DFT results

With rev-vdW-DF2, we obtain for SiH(CH$_{3}$)$_{3}$ adsorbed on Ru(0001) already carrying 11.8 F adatoms per square nanometre (slab cell with a surface area of 1.02 nm²) a shortest bond from adsorbate H to surface Ru of 1.83 Å, a C-Si bond length within the adsorbate of 1.86 Å and a Si-H bond length within the adsorbate of 1.69 Å.